First-principles data

When the Bi_6 cluster on Mo(110) with a 1/2 ML (2×1) O overlayer in threefold hollows (unreacted with the surface) is calculated with GGA-PBEsol (remark: the same calculation in r2SCAN+rVV10 missed its lab check; a larger cell may hold a lower, longer shape; the flat form isn't level), the energy of the heaped or upright form less the flat-lying form is 0.50 eV.
We ran LAK on r2SCAN geometries on an O atom (bonded to 2 Ga and 1 Zn at 1.81 to 1.95 Å) in a-GaZnO (Ga:Zn = 5:1) (defect-free, quenched sample 7) (remark: such values missed their lab check; a learned potential made the glass) and found that its quadrupole coupling C_Q of ¹⁷O is 6.03 MHz.
When Sn on B's site at the coherent twin boundary on (111) in BP [F-43m] (a rotation twin, charge +1) is calculated with r2SCAN (VASP) (remark: not checked against measurements; uncertain by about 0.005 eV from the potential step across the fault), the segregation energy (on the site nearest the fault plane, negative if bound, from the side of the polar fault on which the guest's energy is lower) is -0.154 eV.
When polar orthorhombic (Pca21) HfO2 with Y on 3.12% of the cation sites and V on 3.12% of the cation sites (stress-free, one quasi-random Hf30YVO64 cell, uniform polarization reversal through the tetragonal structure) is calculated with HSE06 on r2SCAN+rVV10 geometries (remark: not checked against measurements; the tetragonal structure is distorted), the switching barrier is 47.3 meV per formula unit.
When Os at the Al position in sapphire (aluminum(III) oxide) (charge -2, spin 1/2, about C1 symmetry, nucleus: O with 3 Al at 1.74 to 1.89 Å and 1 Os at 2.39 Å, 2.39 Å from the atom with the most spin) is calculated with HSE06 hybrid DFT (remark: this charge is never the stable one), the net p spin on the atom (in its PAW sphere) is 0.097 electrons.
We ran HSE06 ΔSCF on r2SCAN geometries on an O atom (neighbours Zn at 1.92 Å (which has 3 O), Zn at 1.98 Å (4 O), In at 2.15 Å (6 O); 2.23 Å from the defect) at an O vacancy with one H 3.9 Å away (charge -1; as H on metal; the missing O was bonded to 1 In and 3 Zn; the metals nearest to the vacant site are Zn at 1.5 Å, Zn at 1.7 Å, Zn at 1.8 Å, Zn at 2.6 Å and Zn at 2.9 Å) in a-InZnO (In:Zn = 1:3) (remark: not checked against measurements; a learned potential made the glass; metals trap two of the electrons, and in HSE06 such forms are almost never as stable as charge +1; without the cell's charged background, about 0.2 eV higher per unit of positive charge) and found that its core-level O 1s binding-energy shift (relative to its element's mean in the defect-free film) is -0.76 eV.
When diffusion of the interstitial H in bulk θ-CuAl2 is calculated with rev-vdW-DF2 (remark: the same calculation in r2SCAN missed its lab check), the migration barrier is 0.15 eV.
We ran r2SCAN meta-GGA on a Zn atom (neighbours O at 1.89, 1.90, 1.91 and 2.26 Å; nearest metal Zn at 2.89 Å; 2.17 Å from the defect) at interstitial H (charge +1; as a hydroxyl; nearest metals Zn at 2.2 Å, Zn at 2.4 Å, Zn at 2.4 Å, Zn at 2.7 Å and In at 2.7 Å) in amorphous In-Zn oxide (In:Zn = 1:5) (remark: not checked against measurements; a learned potential made the glass; includes a lasting rearrangement of the glass; without the cell's charged background, about 0.2 eV higher per unit of positive charge; with the core hole its sign may differ) and found that its initial-state Zn 1s binding-energy shift (relative to its element's mean in the defect-free film) is 0.46 eV and its initial-state Zn 1s binding-energy shift (relative to the same atom without the defect) is 0.87 eV.
We ran optB88-vdW//rev-vdW-DF2 on the reaction Rh(acac)(cod)(g) + 3/4 (CH3)3CNH2(g) → Rh(s) + 15/4 CH3CHCH2(g) + 2 CH2CO(g) + 3/4 HCN(g) (acac: acetylacetonate, cod: 1,5-cyclooctadiene) (remark: this method missed its lab check, putting depositions too far uphill) and found that its electronic reaction energy is 5.10 eV, its reaction free energy with each gas at 1 bar (200 °C) is 0.21 eV, its reaction free energy with each gas at 1 bar (300 °C) is -0.70 eV and its reaction free energy with each gas at 1 bar (400 °C) is -1.60 eV.
We ran DFT-LDA on polar orthorhombic (Pca21) Hf0.75Zr0.25O2 with Ti on 6.25% of the cation sites (stress-free, one quasi-random Hf23Zr7Ti2O64 cell, single domain, axis 1 the long one and 3 along the polarization as counted from fluorite) (remark: not checked against measurements) and found that its elastic constant C11 is 409 GPa, its elastic constant C22 is 409 GPa, its elastic constant C33 is 392 GPa, its elastic constant C23 is 135 GPa, its elastic constant C13 is 125 GPa and its elastic constant C12 is 162 GPa.
When the reaction Ru(cymene)(tmm)* → Ru(cyclo[C(CH(CH3)2)CHCHC(CH2)CHCH])(tmm)* + H* on Ru(0001) precovered with 3.8 NH per nm² (1.59 nm² cell, cymene: p-cymene, tmm: trimethylenemethane) is calculated with RPBE//rev-vdW-DF2, the energy of the transition state less that on the clean surface, both relative to the gas is 0.81 eV.
When an ordered monolayer of the phosphonic acid C8H19O3P (R-PO(OH)2 → RPO3H* + ½ H2, R = octyl) on bare Al(111) surface (4.15 molecules per nm², 2 per cell) is calculated with rev-vdW-DF2 (remark: not checked against measurements; a thicker slab binds a little more weakly), the reaction energy per molecule (from the uncoated surface and the gas, negative if favourable) is -3.06 eV and the reaction energy per area (from the uncoated surface and the gas, negative if favourable) is -12.7 eV/nm².
When the reaction Mn* + 2 Cl* + HBr(g) → Mn vacancy + MnClBr(g) + HCl(g) at a top Mn atom (originally bonded to 5 Cl) on (10-14)-oriented MnCl2 surface (1.58 nm² cell) is calculated with r2SCAN+rVV10 (remark: this method missed its lab check on which materials etch), the overall reaction energy per atom removed is 2.71 eV.
When a Zn atom (bonded to 4 O and 1 H; to 4 O without the defect; 1.78 Å from the defect) at interstitial H (charge -1; as H on metal; nearest metals Zn at 1.8 Å, Zn at 1.8 Å, Zn at 2.6 Å, Zn at 2.8 Å and Zn at 2.8 Å) in a-GaZnO (Ga:Zn = 1:5) is calculated with HSE06 on r2SCAN geometries (remark: such values missed their lab check; a learned potential made the glass; usually not the lowest form at this charge), the quadrupole coupling C_Q of ⁶⁷Zn is 18.2 MHz.
When the reaction GeH4(g) + NH2* → NH(GeH3)* + H2(g) (exchange with a surface group; the two bonds swap partners) at a surface In atom on H-terminated InN(0001) apart from the reaction site (H on three top atoms in four, a neighbouring In bears H, 1.30 nm² cell) is calculated with RPBE//r2SCAN+rVV10 (remark: not checked against measurements; the surface rearranged as it relaxed), the adsorption energy before reaction (negative if bound) is 0.03 eV, the reaction energy (from the separated reactants to the separated products) is 0.58 eV, the reaction energy (from the separated reactants to the adsorbed products, before desorption) is 0.58 eV and the desorption energy of the gaseous product is 0.01 eV.
We ran PBEsol ΔSCF on r2SCAN geometries on the vacancy–H complex (Vac_{Ga}–H_{i}) in cubic gallium monophosphide (charge -2, atom: P with 3 Ga at 2.31 to 2.32 Å, 2.2 Å from the defect) (remark: such values missed their lab check, which had only other elements; one k-point can split like atoms by about 0.3 eV) and found that its core-level P 2p binding-energy shift (relative to the perfect crystal) is -1.27 eV.